crystal  space group  case  method  calculated smallest direct gap [eV]  observed
wurtzite SiGe  P63mc  (10-10) surface, 6.8 Å film, hydrogen-capped  r²SCAN  1.300  -
AlN (aluminum nitride)  -  -  LDA  4.369  band gap 6.2 eV (2H, 300 K)
Ga2SeS  R3m  sheet, 2 layers  LDA  1.551  -
Al5P4As  I-4  (100) surface, 4.4 Å film  HSE06@PBE  0.918  -